{"formula": "monoclinic ScCu2InO4", "sg": "C2/m", "case": "uniaxially strained by +1% along [001]", "xc": "DFT-PBEsol", "remark": "doubtful", "shortest Cu–neighbor distance in the first coordination shell [Å]": 1.816}
{"formula": "EuAl2Se4", "sg": "Cccm", "xc": "PBE+U", "mean atomic volume [Å^3/atom]": 27.3}
{"formula": "monoclinic HfZrTa2Se8", "sg": "P2/m", "xc": "r²SCAN+rVV10", "DOS within ~0.4 eV of E_F [states/eV per atom]": 0.332}
{"formula": "B20 nickel monosilicide", "xc": "vdW-DF-cx", "DOS within ~0.2 eV of E_F [states/eV per atom]": 0.331}